O vacancy in the interfacial region between an amorphous Al2O3 film and the ZnO(11-20) substrate, 5.5 Å into the ZnO from interface 1, at a site bonded to 4 Zn
functional: r2SCAN meta-GGA
remark: one site in one model; shallow levels aren't counted
stable charge state at the VBM of ZnO: 2 e
thermodynamically stable charge state at E_F = E_CBM in ZnO: 0.00 e